First-principles data

elementary step CHCHCCH* + O* → CHCHCC* + OH* on Ru(10-15) by rev-vdW-DF2 => transition-state C–H bond length for the bond being broken 1.42 Å, r(H···O) of the newly forming bond in the transition structure 1.22 Å, magnitude of the imaginary frequency at the transition state in the rigid-slab approximation 1440 cm-1, net Bader charge of the adsorbate at the transition state -1.50 e, ZPE correction to the forward barrier -0.12 eV
reaction Rh(C2H4)2(Cp)* → Rh(cyclo[CCHCHCHCH])(C2H4)2* + H* on Rh(111) precovered with 10.2 O per nm², 1.57 nm² cell by rev-vdW-DF2 => transition-state C–H bond length for the bond being broken 1.71 Å, magnitude of the imaginary frequency at the transition state in the rigid-slab approximation 799 cm-1, net Bader charge of the adsorbate at the transition state 0.46 e, ZPE correction to the forward barrier -0.21 eV